Within HSE, Te vacancy in Zn2TeSe [I-42d] is found to have a (2+/0) level relative to the valence band maximum of 1.16 eV, a (2+/0) level's depth below the conduction band minimum of 1.13 eV, a (0/2-) level relative to the valence band maximum of 1.86 eV and a (0/2-) level's depth below the conduction band minimum of 0.42 eV. The (01-1) surface of Co2B2O5 [P-1] (ending in O over Co) was studied in r2SCAN+U, where its surface energy σ equals 0.74 J/m². Within DD-RSH-CAM, an oxygen monovacancy (VO) in GeHfO₄ [#88] (remark: further charges may be stable) is found to have a (2+/0) level relative to the valence band maximum of 3.89 eV and a (2+/0) level's depth below the conduction band minimum of 3.74 eV. Within r²SCAN, the (20-1) surface of Cu2CdSnSeS3 [Cm] (ending in Cu2SeS over CdSnS2, from the bulk band edges) is found to have an ionization potential (IP) of 5.66 eV. Within HSE, an oxygen interstitial (Oᵢ) in α-AsBiO₄ is found to have a (2+/0) level relative to the valence band maximum of 1.12 eV, a (2+/0) level's depth below the conduction band minimum of 3.70 eV, a (0/2-) level relative to the valence band maximum of 2.20 eV and a (0/2-) level's depth below the conduction band minimum of 2.61 eV. Within r2SCAN with HSE06 band edges, a sodium-on-arsenic antisite (NaAs) in AsNa₃S₃ [#198] is found to have a zero-phonon transition energy for electron capture by the q = -1 defect of 1.39 eV, a reorganization energy for electron capture by the q = -1 defect of 0.76 eV, a mean phonon energy ħω for electron capture at q = -1 of 24 meV, a HR factor S, lower limit (e⁻ capture, charge state -1) of 30.9, a classical nonradiative multiphonon (NMP) barrier for electron capture in charge state -1 of 0.13 eV and a luminescence band maximum for radiative capture of an electron by the defect with charge -1 of 0.64 eV. Within r²SCAN, the (0001) surface of ErNi4B [P6/mmm] (ending in 3 Ni over ErB2) is found to have a work function φ of 4.88 eV. A neutral scandium monovacancy (VSc) in N₇ScSi₄Sr [#186] (scandium chemical potential at its upper limit) was studied in r²SCAN, where its formation energy before geometry optimization equals 13.71 eV. An aluminum-for-magnesium substitution (AlMg) in Bi₃LaMg₃ [#148] was studied in r2SCAN+rVV10 with HSE06 band edges (remark: further charges may be stable), where its unpaired-spin count for q = +1 equals 0.00 and its unpaired-spin count for q = 0 equals 1. Within r2SCAN with HSE06 band edges, a nitrogen-for-oxygen substitution (NO) in KO₂Sc [#166] is found to have a zero-phonon transition energy for electron capture by the q = 0 defect of 3.21 eV, a reorganization energy for electron capture by the q = 0 defect of 1.10 eV, a mean phonon energy ħω for electron capture at q = 0 of 58 meV, a HR factor S, lower limit (e⁻ capture, charge state 0) of 19.1, a classical nonradiative multiphonon (NMP) barrier for electron capture in charge state 0 of 1.01 eV and a luminescence band maximum for radiative capture of an electron by the defect with charge 0 of 2.11 eV. A scandium interstitial (Scᵢ) in B-type O₃Sc₂ [#12] was studied in r2SCAN with HSE06 band edges, where its unpaired-spin count for q = +3 equals 0.00, its unpaired-spin count for q = +2 equals 1, its unpaired-spin count for q = +1 equals 2 and its unpaired-spin count for q = 0 equals 3. O₁₀Sr₄V₃(103) surface [#139] (terminated by SrO over O) was studied in r²SCAN, where its work function φ equals 2.24 eV. Within r²SCAN, As₂K₃LaO₈(101̄) surface [#4] (terminated by O over KO₂, from the bulk band edges) is found to have an ionization potential (IP) of 6.12 eV. CuHfSi(210) surface [#62] (terminated by Si over Hf) was studied in r²SCAN, where its perpendicular relaxation of the outermost silicon atoms away from the slab's central plane equals 0.01 Å. Within HSE, the magnesium–magnesium complex (MgHf–MgHf) in o-HfO₂ [#29] (remark: the host may rearrange around Mg_Hf–Mg_Hf(0)) is found to have a metastable (0/-) level relative to the valence band maximum of 1.50 eV and a metastable (0/-) level's depth below the conduction band minimum of 4.58 eV. Within HSE, Hf₃O₁₀Sr₄(001) surface [#139] (terminated by O over Sr, from the bulk band edges) is found to have an ionization potential (IP) of 5.41 eV. Within r²SCAN, HoPt₂Si(010) surface [#62] (terminated by HoSi over Pt) is found to have a work function φ of 3.29 eV. Within r²SCAN, a randomly mixed alloy of LaLuₓRh₁₋ₓO₃ (x = 0.75) [#62] is found to have a mean atomic volume of 14.1 Å³ per atom. CrSeTe [#12] was studied in r2SCAN+rVV10, where its density of states at the Fermi level with spin-orbit coupling equals 0.48 per eV per atom. An oxygen monovacancy (VO) in double perovskite O₆SbSmSr₂ (Wyckoff 4e, x = 0.18, y = 0.03, z = 0.27) was studied in r2SCAN with HSE06 band edges (remark: further charges may be stable; 4f levels left out), where its (2+/+) level relative to the valence band maximum equals 2.80 eV, its (2+/+) level's depth below the conduction band minimum equals 2.83 eV, its (+/0) level relative to the valence band maximum equals 2.84 eV and its (+/0) level's depth below the conduction band minimum equals 2.79 eV. Within r²SCAN, the (110) surface of Y3In5 [Cmcm] (ending in In over Y) is found to have a work function φ of 3.97 eV. Within r2SCAN with HSE06 band edges, interstitial O in Ca3WO6 [P21/c] (in the growth that favours it most) (remark: further charges may be stable) is found to have a defect formation energy at the valence band maximum (q = +2) of -0.12 eV, a defect formation energy at the valence band maximum (q = +1) of 0.74 eV, a defect formation energy at the valence band maximum (q = 0) of 2.03 eV, a defect formation energy at the valence band maximum (q = -1) of 5.01 eV and a defect formation energy at the valence band maximum (q = -2) of 7.90 eV. Within r²SCAN, Au₃La₄Pd(010) surface [#25] (terminated by La₂Au₂ over La₂PdAu and, on the other side, terminated by La₂PdAu over La₂Au₂) is found to have a surface energy γ̄ (mean of top and bottom surfaces) of 0.97 J/m² and an average of the principal surface stresses (mean of both faces, tension positive) of 1.0 N/m. Within r2SCAN+rVV10, Ba₃P₂S₈(0001) surface [#164] (terminated by Ba over 3 S, from the bulk band edges) is found to have an ionization potential (IP) of 4.31 eV. A self-trapped hole in K2TeO3 [P-3] was studied in r²SCAN, where its trapping energy E_trap equals 0.63 eV, its level position above the VBM equals 1.72 eV, its structural distortion energy ΔE_dist equals 1.09 eV and its hopping activation energy Ea equals 0.20 eV. Within HSE, a hafnium monovacancy (VHf) in hafnon (HfO₄Si) (remark: v_Hf(-4) may not be converged; shallow levels aren't counted) is found to have a minimum stable charge of -4 e. Within r²SCAN, a neutral germanium monovacancy (VGe) in AlBaGe [#187] (germanium chemical potential at its upper limit) (remark: ends as Al on Ge's site beside a vacancy of Al) is found to have a formation energy before geometry optimization of 2.73 eV. Within r²SCAN, Li₃Pd(111) surface [#225] (terminated by Li over Li and Pd and, on the other side, terminated by Li over Pd) is found to have a surface energy γ̄ (mean of top and bottom surfaces) of 0.71 J/m² and an average of the principal surface stresses (mean of both faces, tension positive) of 0.8 N/m. Within r²SCAN, hexagonal Laves phase Cr₂Ta(0001) surface (terminated by 3 Cr over Ta) is found to have a work function φ of 5.01 eV. Within r2SCAN+rVV10, Ba₂NiP [#160] is found to have an E_exfol of 45.7 meV/Å^2, an E_exf of 169 meV/atom, a monolayer DOS at EF of 0.60 per eV per atom, a Φ_monolayer of 2.97 eV and a net magnetic moment of the monolayer of 1.05 μB per formula unit. Within HSE, the fluorine–magnesium complex (FN–MgGa) in GaN is found to have a metastable (0/-) level relative to the valence band maximum of 2.83 eV and a metastable (0/-) level's depth below the conduction band minimum of 0.36 eV. SmTe₂(100) surface [#129] (terminated by SmTe₂ over SmTe₂) was studied in r2SCAN+rVV10, where its work function φ equals 5.26 eV.